Simulation summary

With HSE06, we obtain for rhombohedral Li₆MgV₃O₃H₆F₂₃ [R3, rhombohedral] a magnetization M of 0.00 μB per atom.
Calculations on monoclinic CuAuCrO₅ [C2/m, monoclinic] with r²SCAN+U yield a magnetization M of 0.00 μB per atom.
With r²SCAN+rVV10, we obtain for Pt2SnVSe6 [Pm] (remark: the magnetic order is undecided) a magnetization M of 0.14 μB per atom.
With r²SCAN, we obtain for rhombohedral Ba₂SnGeO₆ [R3̄m, rhombohedral] a magnetization M of 0.00 μB per atom.
Calculations on FeScSb2O6 [P1] with r²SCAN+U+rVV10 yield a magnetization M of 0.17 μB per atom.
Calculations on monoclinic HfGeF₈ [P2₁/c, monoclinic] with r²SCAN+rVV10 yield a magnetization M of 0.00 μB per atom.
With r²SCAN, we obtain for tetragonal MgPdCu [P4mm, tetragonal] a magnetization M of 0.00 μB per atom.
Calculations on Cu2HgBe2O6 [P1] with r²SCAN+rVV10 yield a magnetization M of 0.00 μB per atom.
Calculations on orthorhombic CoPdGe [Cmcm, orthorhombic] with r²SCAN yield a magnetization M of 0.00 μB per atom.
With r²SCAN+rVV10, we obtain for Sc2Te2Se [C2/c] a magnetization M of 0.00 μB per atom.
Calculations on trigonal CsBiO [P3̄m1, trigonal] with optB86b-vdW yield a magnetization M of 0.00 μB per atom.
With r²SCAN, we obtain for AlTiN [R3m] a magnetization M of 0.00 μB per atom.